Computed values

(101)-oriented α-cristobalite SiO2 with 4.9 single surface silanol groups per square nanometer, etch step (*O)2(*S)SiF + HF(g) + H2O(g) → (*O)2SiF2 + *SH + H2O(g) (HF breaking the Si-S back bond, with H2O as the proton's relay; S in place of one of the site's O neighbours), periodic slab with a lateral area of 1.63 nm²
functional: r2SCAN+rVV10
remark: charges from the smooth valence density
Bader charge of the reacting Si atom at the transition state: 3.20 e
Bader charge of the reacting S atom at the transition state: -1.12 e
Bader charge of the reacting F atom at the transition state: -0.85 e
Bader charge of the reacting O atom at the transition state: -1.22 e